DFT results

AlCu(112̄0) [#166] (6.9 Å film) was studied in PBEsol, where its work function equals 4.41 eV.

Within PBE, a neutral B interstitial in Ti₃PtSi₄ [#6] (32-atom cell, from the pure elements) (remark: doubtful: it includes the strain energy of another functional's geometry) is found to have a formation enthalpy of 0.75 eV.

Within optB88-vdW, a sheet of WMoS4 [Pmma] (2 layers) is found to have a CBM depth below vacuum of 4.43 eV.

Within HSE06@PBE, neutral interstitial O in θ-Al₂O₃ (30-atom cell) is found to have a calculated largest energy gap near the Fermi level of 5.832 eV and a calculated energy of the lowest unoccupied state relative to the highest occupied state of 5.832 eV. Experiment gives undoped Al2O3 (θ, C2/m) a band gap of 7.4 eV.

Within r2SCAN, rock-salt ZrN [Fm-3m] is found to have an average DOS within approximately ±0.2 eV of the Fermi level of 0.323 states/eV per atom and an average electron speed at the Fermi level of 10.50 10⁵ m/s.

In₄AsP₃ [#215] was studied in r2SCAN, where its a-axis length equals 5.955 Å.

alpha-cristobalite SiO₂(001) [#92] (8.9 Å film) was studied in PBEsol, where its CBM depth below vacuum equals 4.64 eV. In experiments on SiO2 (amorphous), the electron affinity is 0.9 eV (300 K, approximate).

A sheet of Ga2TeSe [R3m] (2 layers) was studied in r²SCAN+D4 (remark: doubtful), where its valence band maximum below the vacuum level equals 5.02 eV.

Within PBEsol, Si at the As position (site 5 of 5) in Ba₇Ga₄As₉ [#59] (1 in 18) is found to have an a-axis length of 10.16 Å, a unit-cell edge length b of 16.94 Å, a lattice constant c of 6.670 Å, an avg. dopant–NN distance (2 neighbors) of 2.418 Å and a relative change in volume per atom of -0.135 %.

Within LDA, Sr₂CaF₆ [#164] is found to have a formation energy from the elements of -4.19 eV per atom.

Within MACE-MPA-0 (machine-learned potential), Al5As3Sb2 [C2] is found to have a formation energy from the elements of -0.34 eV per atom.

The (110) surface of ZnSnSb2 [I-42d] (4.5 Å film) was studied in HSE03, where its CBM depth below vacuum equals 4.20 eV.

Within PBE, HfSiC2 [P3m1] is found to have a reciprocal of the direction-averaged inverse hole effective mass of 1.103 m₀, an arithmetic mean of the Voigt and Reuss shear moduli of 50.16 GPa, a Young's modulus E in the Hill approximation of 136.8 GPa, a c11 of 290.7 GPa and a c12 of 89.95 GPa.

Mg₆Zn₆S₅ClSe₆ [#8] (far pair) was studied in PBEsol, where its calculated largest energy gap near the Fermi level equals 1.536 eV and its calculated energy of the lowest unoccupied state relative to the highest occupied state equals 0.000 eV.

NbSiC₂ [#160] was studied in WC, where its average DOS within approximately ±0.4 eV of the Fermi level equals 0.389 states/eV per atom.

Within LDA, CrSbS₃ [#156] is found to have a magnetic moment per atom of 0.59 μ_B/atom.